DFT results

cesium potassium chromium telluride (CsK2Cr3Te6) [C2/m, monoclinic]
functional: B3LYP
remark: doubtful: it includes the strain energy of another functional's geometry
energy relative to the composition-weighted average of CsCrTe2 and KCrTe2 in their R-3m forms: 9.633 meV/atom